Simulation summary

gas-phase ligand exchange PtH(CH3)2Cp + AlH3 → PtH2(CH3)Cp + AlH2(CH3) | PBE0-D3(BJ)//ωB97X-D3(BJ) (remark: not checked against measurements) | H(products) − H(reactants) at 298 K -66.3 kJ mol⁻¹
reaction AlH(N(CH3)2)2* → AlH(N(CH3)2)* + N(CH3)2* on Al-terminated NiAl(100) | rev-vdW-DF2 | breaking Al-N bond distance at the TS 3.27 Å | magnitude of the imaginary vibrational wavenumber at the saddle point, slab kept rigid 107 cm⁻¹ | net adsorbate charge at the transition state from Bader analysis -1.55 e | zero-point energy correction to the forward activation energy -0.07 eV
individual Au adatom on Ir(111) at +3% (tensile) in-plane biaxial strain | transition-state theory on r2SCAN+rVV10 (remark: not checked against measurements; the program warned about an electronic state) | site-to-site jump frequency per path along the easiest direction at 25 °C 7.1e+08 s⁻¹ | site-to-site jump frequency per path along the easiest direction at 100 °C 3.2e+09 s⁻¹ | site-to-site jump frequency per path along the easiest direction at 250 °C 1.8e+10 s⁻¹ | site-to-site jump frequency per path along the easiest direction at 400 °C 4.6e+10 s⁻¹
amorphous SiO2 between TiN(001) electrodes with 1.7 more O per nm², O atom (bonded to 1 Si at 1.62 Å, 1 Al at 1.82 Å and 1 Ti at 2.23 Å; bonded to the added Al; 2.2 Å into the amorphous SiO2 from the electrode's outer plane) at Al on N's site (2.0 Å into the amorphous SiO2 from the electrode's outer plane) in a stack | r2SCAN ΔSCF (remark: atoms' shifts narrowly missed their lab check; one small model of the interface; atoms move off their sites; the oxide's binding energies are probably too high) | O 1s XPS peak position in binding energy (E_F = 0, calibrated to one measured peak) 532.00 eV